Calculated properties

formula & case & method & remark & adsorbate-induced shift in the spin moment of the FM slab [μB per molecule] \\
\hline
bare Co(0001) substrate & ordered monolayer of the amine C12H27N (R-NH2 → RNH2*, R = dodecyl), packing density 5.44 molecules/nm², 2 per supercell & BEEF-vdW on rev-vdW-DF2 geometries & not checked against measurements; uncertain by about 0.2 μB & -0.2 \\